First-principles data

a photodiode's simulation (drift-diffusion, with HSE06's gap and carriers and r2SCAN+rVV10's spectrum) predicts that MgCd2Se3 (Imm2) has a bandwidth-efficiency product of 0.00 GHz and a photodiode quantum efficiency (QE) at 850 nm of 0.00 %. a photodiode's simulation (drift-diffusion, with HSE06's gap and carriers and r2SCAN's spectrum) gives NaSi<sub>2</sub>N<sub>3</sub> (Cmc2<sub>1</sub>) a bandwidth-efficiency product of 0.00 GHz and a photodiode quantum efficiency (QE) at 940 nm of 0.00 %. a photodiode's simulation (drift-diffusion, with HSE06's gap and carriers and r2SCAN+rVV10's spectrum) predicts that GeSiS<sub>3</sub> (C2/m) has a bandwidth-efficiency product of 0.00 GHz. a photodiode's simulation (drift-diffusion, with HSE06's gap and carriers and r2SCAN's spectrum) gives wurtz-stannite Cu<sub>2</sub>HgSiS<sub>4</sub> a bandwidth-efficiency product of 0.00 GHz and a photodiode quantum efficiency (QE) at 980 nm of 0.00 %. a photodiode's simulation (drift-diffusion, with HSE06's gap and carriers and r2SCAN's spectrum) predicts that Au2SbS2 (C2/m) has a bandwidth-efficiency product of 0.00 GHz and a photodiode quantum efficiency (QE) at 980 nm of 0.00 %.